DFT results

* hexagonal Hf(0001) with a monoclinic NbSb2(10-1) overlayer: r2SCAN+rVV10 interface separation energy 2.46 J/m², shortest film–substrate distance 2.69 Å, Φ(NbSb2) − Φ(Hf) 0.24 eV
* I41/amd Mo2N(101) on P63/mmc GaSe(0001): r2SCAN+rVV10 shortest film–substrate distance 2.52 Å, interface dipole -1.08 eV
* amorphous SiO2/largely crystalline HfO2 stack with an Ta–Dy oxide layer, 75% Ta and 25% Dy: r2SCAN (remark: a learned potential made the glass) ΔVt -0.129 V, thickness added by the inserted layer 3.138 Å, per-cation energy referenced to the corresponding crystalline oxide 0.031 eV
* interface between amorphous Sc0.8Zr0.2O1.6 and 4H-SiC: r2SCAN with hybrid band edges (remark: a learned potential made the glass; this method failed a lab check: barrier for electrons) conduction band discontinuity ΔE_c (positive if higher in Sc0.8Zr0.2O1.6) 0.428 eV
* film of MoNi4 on β-Ga2O3(100): r2SCAN with HSE06 band edges (remark: this method failed its lab check) Schottky barrier to the conduction band 0.39 eV, Schottky barrier to the valence band 3.79 eV
* interface between amorphous Hf0.8Ga0.2O1.9 and InAlAs2: r2SCAN (remark: a learned potential made the glass; this method failed its lab check) dielectric film density 8.430 g cm⁻³, ε_inf (insulator) 4.051
* H as an interstitial at the interface of SiO2 on Si(001), model with a dimer, 1.69×10¹⁴ per cm²: HSE06 (remark: an idealized interface; this method failed its lab check) segregation energy relative to bulk silicon -0.84 eV, electron potential energy step due to the dopant, SiO2 side minus Si side -0.16 eV
* TiSi(010)/Si(110) contact with Sb dopant atoms on interfacial Si sites, at a coverage of 1.59 × 10¹⁴ atoms cm⁻²: HSE06 (remark: the contact is strongly strained; an idealized interface; the same calculation in r2SCAN failed its lab check) energy on the substitutional site in the interior of Si relative to the main interface site 1.60 eV, E_rel (substitutional, Si atomic layer 3, main interface site = 0) 1.22 eV, E(Si site, 1st atomic layer of Si) − E(main interface site) 0.00 eV, energy difference ΔE (Si site in the bulk-like region of TiSi minus main interfacial site) 2.49 eV